Calculated properties

According to r²SCAN, ZrPt5Sb (P4/mmm) has a quadrupole coupling size (Sb) of 16.4 MHz and a highest NQR line (Sb) of 4.93 MHz.